rock salt HgTe was studied in r²SCAN+rVV10, where its total magnetic moment per atom equals 0.00 Bohr magnetons per atom. Within HSE06, orthorhombic ordered SnAs1.5P0.5 (Imm2, #44) is found to have a total magnetic moment per atom of 0.00 Bohr magnetons per atom. tetragonal LiPdH2 (P4/mmm, #123) was studied in r2SCAN, where its total magnetic moment per atom equals 0.00 Bohr magnetons per atom. Within r2SCAN, orthorhombic Be2TiO4 (Cmmm, #65) is found to have a total magnetic moment per atom of 0.00 Bohr magnetons per atom. tetragonal Ba2Pd (P4/mmm, #123) was studied in PBEsol, where its total magnetic moment per atom equals 0.00 Bohr magnetons per atom. Within r2SCAN, trigonal Cs2PdC2 (P-3m1, #164) is found to have a total magnetic moment per atom of 0.00 Bohr magnetons per atom. Within r²SCAN+U, CuAlF5 (C2/c) is found to have a total magnetic moment per atom of 0.00 Bohr magnetons per atom. CuAu-ordered GaAs0.5P0.5 was studied in r²SCAN+rVV10, where its total magnetic moment per atom equals 0.00 Bohr magnetons per atom. Within r²SCAN+rVV10, orthorhombic La2Bi12O14(TeO3)4TeSe2 (Fmm2, #42) is found to have a total magnetic moment per atom of 0.00 Bohr magnetons per atom. cubic ordered Mg0.75Zn0.25Po (P-43m, #215) was studied in r²SCAN+rVV10, where its total magnetic moment per atom equals 0.00 Bohr magnetons per atom. stannite Cu2HgGeS4 (I-42m, #121) was studied in r2SCAN, where its total magnetic moment per atom equals 0.00 Bohr magnetons per atom. Within r2SCAN, trigonal ThRuP8 (P-31c, #163) is found to have a total magnetic moment per atom of 0.00 Bohr magnetons per atom. orthorhombic Mg2AsN3 (Cmc21, #36) was studied in r2SCAN, where its total magnetic moment per atom equals 0.00 Bohr magnetons per atom. tetragonal ordered LiMg0.5Zn0.5Ti6N8 (P4/mmm, #123) was studied in r2SCAN, where its total magnetic moment per atom equals 0.00 Bohr magnetons per atom. Within rev-vdW-DF2, tetragonal Li2PdAg2 (I4/mmm, #139) is found to have a total magnetic moment per atom of 0.00 Bohr magnetons per atom. Within r²SCAN+rVV10, KCd6ScTe8 (P-3m1) is found to have a total magnetic moment per atom of 0.00 Bohr magnetons per atom.